Computed values

With PBEsol, we obtain for Si: silicon with 1 N and 1 H added, and 3 Si removed, in charge state −2, structure fef352 an energy from the start of -1.58 eV.